According to r2SCAN, rhombohedral As2Te2O9 (R-3c) has an atomic volume of 12.5 Å³/atom.